| compound | space group | system | method | remark | result |
|---|---|---|---|---|---|
| titanium nitride | - | (110)-oriented surface, 4.5 Å thick layer | DFT-PBE | - | density of electronic states g(E) within roughly 0.2 eV on either side of the Fermi level 0.525 states/eV per atom |
| Re₂RuPtSi₂ | Pmn2₁ | (100) face, film thickness 3.9 Å | DFT-PBEsol | - | density of electronic states g(E) within roughly 0.2 eV on either side of the Fermi level 0.778 states/eV per atom |
| Zr$_2$Ti$_2$CrN$_5$ | #71 | - | DFT-r2SCAN | - | density of electronic states g(E) within roughly 0.2 eV on either side of the Fermi level 0.339 states/eV per atom; spin polarization P close to the Fermi level 4.15 %; highest spin moment of any atom 2.869 μ_B |
| GST124 | #166 | (10-11)-oriented surface, 3.7 Å thick layer | DFT-PBEsol | - | density of electronic states g(E) within roughly 0.2 eV on either side of the Fermi level 0.508 states/eV per atom |
| CuNi$_3$Sn$_2$ | - | (001)-cut slab, film thickness ca. 13 Å, Miller indices {001} in the underlying tetragonal lattice, In substitution at the outermost Sn positions | DFT-PBE | - | density of electronic states g(E) within roughly 0.2 eV on either side of the Fermi level 0.677 states/eV per atom |
| WMo$_2$ | #69 | (001)-oriented surface, 20.0 Å thick layer | DFT (LDA) | - | density of electronic states g(E) within roughly 0.2 eV on either side of the Fermi level 0.693 states/eV per atom |
| V2AlC MAX phase | P63/mmc | (10-10) surface, 10.1 Å film | DFT-PBE | - | density of electronic states g(E) within roughly 0.2 eV on either side of the Fermi level 0.813 states/eV per atom |
| HfZrCN | #123 | (110)-oriented surface, 6.9 Å thick layer | DFT-PBE | - | density of electronic states g(E) within roughly 0.2 eV on either side of the Fermi level 0.279 states/eV per atom |
| Janus PtSSe | - | - | optB88-vdW | doubtful: it relaxed to a cell whose proportions differ from the given one's by over 8% | density of electronic states g(E) within roughly 0.2 eV on either side of the Fermi level 0.081 states/eV per atom |
| TaSi | P63/mmc | (0001) surface, 4.9 Å film | DFT-PBEsol | doubtful | density of electronic states g(E) within roughly 0.2 eV on either side of the Fermi level 0.978 states/eV per atom |
| PdSn$_4$ | #68 | (001)-oriented surface, 9.8 Å thick layer | DFT-PBE | - | density of electronic states g(E) within roughly 0.2 eV on either side of the Fermi level 0.642 states/eV per atom |
| CsCl-type LiAg | #221 | (110)-oriented surface, 8.9 Å thick layer | DFT-r2SCAN | - | density of electronic states g(E) within roughly 0.2 eV on either side of the Fermi level 0.293 states/eV per atom |
| ordered RuP$_{0.5}$Sb$_{0.5}$ | #31 | (100)-oriented surface, 7.9 Å thick layer | DFT-PBEsol | - | density of electronic states g(E) within roughly 0.2 eV on either side of the Fermi level 0.786 states/eV per atom |
| MnCoPd$_2$ | #47 | - | DFT-PBE | - | density of electronic states g(E) within roughly 0.2 eV on either side of the Fermi level 0.834 states/eV per atom; average band velocity magnitude at E$_F$ 3.036 10⁵ m/s; spin polarization P close to the Fermi level -64.28 %; highest spin moment of any atom 3.747 μ_B |
| TaMoS$_4$ | #6 | two-dimensional (2D) nanosheet, N = 2 layers | r2SCAN+rVV10 | - | density of electronic states g(E) within roughly 0.2 eV on either side of the Fermi level 0.397 states/eV per atom |
| AlCu$_3$ | - | (111)-cut slab, thickness t ≈ 8 Å | revPBE | doubtful | density of electronic states g(E) within roughly 0.2 eV on either side of the Fermi level 0.387 states/eV per atom |
| iron | #225 | (001)-oriented surface, 18.7 Å thick layer | DFT-PBE | doubtful | density of electronic states g(E) within roughly 0.2 eV on either side of the Fermi level 1.830 states/eV per atom |
| RuCuAl$_4$ | #129 | (100)-oriented surface, 10.3 Å thick layer | DFT-PBE | - | density of electronic states g(E) within roughly 0.2 eV on either side of the Fermi level 0.461 states/eV per atom |
| Ag | - | (0001) film, about 14 Å thick | DFT-PBE | - | density of electronic states g(E) within roughly 0.2 eV on either side of the Fermi level 0.306 states/eV per atom |
| Ti2C | R-3m | - | DFT-PBE | - | density of electronic states g(E) within roughly 0.2 eV on either side of the Fermi level 0.641 states/eV per atom; average band velocity magnitude at E$_F$ 2.860 10⁵ m/s |
| zirconium nitride | - | (10-10)-cut slab, ca. 8 Å thick, outermost zirconium exchanged for tantalum | vdW-DF-C09 | - | density of electronic states g(E) within roughly 0.2 eV on either side of the Fermi level 0.328 states/eV per atom |
| L10 PtPd | P4/mmm | - | DFT-PBEsol | - | density of electronic states g(E) within roughly 0.2 eV on either side of the Fermi level 1.790 states/eV per atom; average band velocity magnitude at E$_F$ 3.434 10⁵ m/s |
| Hf$_4$ZrC$_2$N$_3$ | #44 | - | DFT-PBE | - | density of electronic states g(E) within roughly 0.2 eV on either side of the Fermi level 0.243 states/eV per atom |
| Pt2Mo-type VNi$_2$ | - | - | DFT-PBEsol | - | density of electronic states g(E) within roughly 0.2 eV on either side of the Fermi level 0.851 states/eV per atom; average band velocity magnitude at E$_F$ 3.506 10⁵ m/s |